{"formula": "Li7Ag32AuF40", "sg": "P4, tetragonal", "xc": "r2SCAN", "formation energy per atom [eV per atom]": -1.5}
{"formula": "Ni8CrGe7Te8O48", "sg": "P1, triclinic", "xc": "r2SCAN+U", "volumetric mass density [g/cm3]": 6.17, "signed distance to the hull of all other phases (positive above) [meV per atom]": 36}
{"formula": "Hf11Au6N6", "sg": "Cmcm, orthorhombic", "xc": "r2SCAN", "modulus of elasticity in shear [GPa]": 88, "Young's modulus E [GPa]": 229}
{"formula": "Hf4TaN4H", "sg": "I4/m, tetragonal", "xc": "PBEsol", "magnetic moment [μ_B/atom]": 0.0}
{"formula": "(011)-oriented Y3RuO7 surface", "sg": "C2221, orthorhombic", "xc": "r2SCAN", "ionisation energy [eV]": 5.5}
{"formula": "(310)-oriented A15 Mo3Pt surface", "sg": "Pm-3n, cubic", "xc": "r2SCAN", "vacuum work function [eV]": 4.4}
{"formula": "CeMnSi", "sg": "P4/nmm", "case": "(001) surface", "xc": "r2SCAN", "r²SCAN ΔE_ads(H) [eV]": -0.44, "r²SCAN ΔE_ads(N) [eV]": -1.77, "r2SCAN adsorption energy of H relative to that of N [eV]": 1.32}
{"formula": "ZnBe3Se4", "sg": "Pm, monoclinic", "xc": "HSE06 with spin-orbit coupling where it matters, at 300 K", "m*_DOS,h (HSE06) [mₑ]": 0.59}
{"formula": "CuGe2N3", "sg": "Cmc21, orthorhombic", "xc": "HSE06", "calculated band gap [eV]": 1.5}
{"formula": "(2-10)-oriented Na23AuSi12O36 surface", "sg": "P1, triclinic", "xc": "r2SCAN", "surface energy [J m⁻²]": 0.4}
{"formula": "Cs9Sc20S32", "sg": "P-3m1, trigonal", "xc": "r2SCAN+rVV10", "magnetic moment [μ_B/atom]": 0.0}
{"formula": "GeSi15C16", "sg": "P3m1", "xc": "r2SCAN+rVV10", "formation energy per atom [eV per atom]": -0.3}